DFT results

β-Ga2O3 (C2/m) with H on 2.78% of the O sites (1.6×10²¹ cm⁻³), periodic array of neutral dopants, site beside 3 Ga (1 of them tetrahedral), at the undoped r2SCAN lattice, site symmetry m, no spin-orbit coupling; LAK on r²SCAN geometries (remark: the same calculation in HSE06 missed its lab check; another form is close in energy, and other methods may prefer it); theoretical Δ(E_C − E_V) of the pristine host with the same density n of jellium-compensated electrons -0.009 eV; blue shift of the absorption edge of the undoped host at the same electron concentration in jellium 1.345 eV; optical effective mass m*_opt of the dopant-free host with as many extra electrons and a uniform neutralizing background 0.482 m₀; Drude plasma frequency of the pristine host with the same electron concentration and a uniform compensating background 2.13 eV
InP:Mg (F-43m, [Mg] = 1.2×10²¹ cm⁻³, 6.25% of the In sublattice), periodic array of neutral dopants, at the undoped r2SCAN+rVV10 lattice, no spin-orbit coupling; LAK on r²SCAN geometries (remark: the same calculation in HSE06 missed its lab check); theoretical hole-induced band gap change in the pristine host (jellium model, equal carrier density) 0.018 eV; optical band gap widening (undoped host, same hole concentration, jellium background) 0.477 eV; optical effective mass of the undoped host with the same number of holes in a jellium background 0.581 m₀; unscreened plasma energy E_p of the host crystal with the same hole density compensated by jellium instead of dopant ions 1.71 eV